| compound | symmetry | case | method | remark | εs |
|---|---|---|---|---|---|
| cubic Cs₂AgBiCl₆ | - | (001) biaxial strain, ε = -0.8% | r²SCAN+D3(BJ)-ATM | - | 10.3 |
| RbKAuP | Ama2, #40 | - | DFT-PBEsol | doubtful | 13.5 |